ScGaO$_{3}$ [Pmn2$_{1}$] by MACE-MPA-0+D3(BJ) (machine-learned potential) => softest optical mode frequency at q = 0 (negative if unstable) -79.15 cm⁻¹
IrCu$_{2}$Al$_{4}$ [Cmmm] by hybrid DFT (HSE06) => softest optical mode frequency at q = 0 (negative if unstable) 101.8 cm⁻¹
PbFI, two-dimensional crystal, ε$_{yy}$ = +2%, other strain components zero, y in-plane and ⊥ shortest lattice vector by DFT (LDA) => softest optical mode frequency at q = 0 (negative if unstable) 42.48 cm⁻¹
Cd6Au [R-3] by SevenNet-l3i5 (machine-learned potential) => softest optical mode frequency at q = 0 (negative if unstable) 34.80 cm⁻¹
GaAl4BSb6 [P3m1] by DFT (PBEsol) => softest optical mode frequency at q = 0 (negative if unstable) 31.37 cm⁻¹
C$_{10}$H$_{6}$N$_{4}$O$_{4}$ [Fmmm], at 1.5 gigapascals by PET-MAD-S 1.6+D3(BJ) (machine-learned potential) => softest optical mode frequency at q = 0 (negative if unstable) 96.48 cm⁻¹
InSnSb [I4mm] by DFT (PBEsol) => softest optical mode frequency at q = 0 (negative if unstable) 62.58 cm⁻¹
Fe2CoNi [P4/mmm] by MACE-MPA-0 (machine-learned potential) => softest optical mode frequency at q = 0 (negative if unstable) 166.9 cm⁻¹
Ru$_{3}$Co$_{4}$Ag [Cm] by PET-OMat-S (machine-learned potential) => softest optical mode frequency at q = 0 (negative if unstable) 82.24 cm⁻¹
Cd2CoC10N4O8H14Cl4 [P-1] by DFT (PBEsol) (remark: doubtful) => softest optical mode frequency at q = 0 (negative if unstable) 45.28 cm⁻¹
TiCoNi$_{2}$Ge$_{2}$ [P4mm] by hybrid DFT (HSE06) => softest optical mode frequency at q = 0 (negative if unstable) 100.3 cm⁻¹
InGaAlSb$_{3}$ [Cm] by hybrid DFT (HSE06) => softest optical mode frequency at q = 0 (negative if unstable) 52.30 cm⁻¹